Crystal & Symmetry & Functional & Remark & Result \\
\hline
rhombohedral CdGaAsS & R3m & r2SCAN & - & max. principal κL (300 K, BTE, r2SCAN) 14.62 W/m-K \\
tetragonal La3V2N6 & I4/mmm & PBEsol & - & electrical resistivity due to phonon scattering at 300 K along the least resistive direction 48.39 μΩ cm; electrical resistivity anisotropy ratio (max/min) 15.82; resistivity due to phonon scattering at 77 K, calculated with Ziman's formula 5.70 μΩ cm; phonon-limited temperature coefficient of resistivity α (300 K) 0.445 % per K; Drude scattering time τ at 300 K 10.0 fs; PBEsol plasma energy 2.64 eV \\
(11-20) rhombohedral LuBiO3 surface & R3c & r2SCAN & perhaps lowered by a distortion & surface energy γ 0.97 J/m² \\
tetragonal ordered CdTe0.25Se0.25S0.5 & I-42m & HSE06 & - & calculated lowest direct bandgap 1.56 eV \\